- gaseous SnMe3(NSi2H6), name: (disilylamido)trimethyltin: binary-encounter-Bethe (BEB) theory on G0W0 levels//ωB97X-D3(BJ) (remark: this method missed its lab check) peak total electron-impact ionisation cross-section 24.7 Å²